DFT results

crystal & space group & functional & remark & enthalpy of formation [eV per atom] \\
\hline
TaNbC$_{2}$ & C2/m & PET-OMAD-S (machine-learned potential) & - & -0.7 \\
Sb$_{2}$SeSI$_{2}$ & Pmc2$_{1}$ & TPSS & doubtful: it includes the strain energy of another functional's geometry & -0.4 \\
RuPd$_{4}$AlI$_{2}$ & I4/mmm & PBE+D3(BJ) & - & -0.4 \\
Mn$_{2}$Fe$_{3}$Ni$_{7}$ & Fmmm & DFT-r2SCAN & - & -0.1 \\
HfZr$_{2}$N$_{3}$ & C2/m & rev-vdW-DF2 & doubtful: it includes the strain energy of another functional's geometry & -2.0 \\
In$_{2}$Ga$_{2}$AlAs$_{5}$ & R3m & PET-OMAD-S (machine-learned potential) & - & -0.3 \\
Cd$_{2}$Hg$_{3}$Se$_{2}$Te$_{3}$ & Imm2 & DFT-PBEsol & - & -0.3 \\
In2Ga2AlP2As3 & Cm & PET-OMAD-S (machine-learned potential) & - & -0.3 \\